Calculated properties

Q: What does PBEsol give for LiAgCl2 [R3m]?
A: The lattice constant a is 4.003 Å, the lattice constant c is 19.78 Å, the density is 3.371 g/cm³, the mean distance to the nearest neighbour is 2.407 Å and the shortest distance between two atoms is 2.363 Å.

Task: estimate the r2SCAN result for an isolated sheet of In3GaSe3Te.
Answer: lattice constant a 4.053 Å, lattice constant b 7.007 Å, mean distance to the nearest neighbour 2.604 Å, height between the outermost atoms 5.353 Å and mean distance from Te to its 3 nearest neighbours 2.727 Å

Task: estimate the PBE result for a (001)-oriented TiN surface (8.4 Å film).
Answer: density of states within about 0.2 eV of the Fermi level 0.555 states/eV per atom

Q: What does vdW-DF-C09 give for the neutral point defect V_Ta in M'-YTaO4 [P2/c, monoclinic] (24-atom cell)?
A: The net spin moment of the cell is 5 μB and the largest spin moment on one atom is 1.038 μB.

Task: estimate the PET-OMAD-S (machine-learned potential) result for a (100)-oriented WMo surface [Cmmm, orthorhombic] (4.7 Å film).
Answer: surface energy 3.94 J/m2

Q: What does HSE06@PBE give for a (100)-oriented AlGaAs2 surface [P-4m2, tetragonal] (6.1 Å film)?
A: The electron affinity is 4.65 eV.

Task: estimate the r2SCAN result for the neutral point defect V_W in W2AlN [P6_3/mmc, hexagonal] (32-atom cell).
Answer: density of states within about 0.4 eV of the Fermi level 0.511 states/eV per atom

Q: What does PBE give for a (100)-oriented Ag2CuSn surface [Pmn2_1, orthorhombic] (4.6 Å film)?
A: The density of states within about 0.2 eV of the Fermi level is 0.486 states/eV per atom.

Task: estimate the PBE+D3(BJ) result for an isolated sheet of PbSnO2 [P4/nmm, tetragonal] (4 layers) (remark: doubtful).
Answer: height between the outermost atoms 17.30 Å

Task: estimate the MS2 result for an isolated sheet of 1T-SnSe2 [P-3m1, trigonal] (4 layers).
Answer: ionization energy 6.06 eV

Task: estimate the PBE result for In3PSb2 [P3m1, trigonal].
Answer: formation energy -0.11 eV/atom

Q: What does PBEsol give for the (110) surface of Rb2NiF6 [Fm-3m] (11.9 Å film)?
A: The ionization energy is 7.71 eV.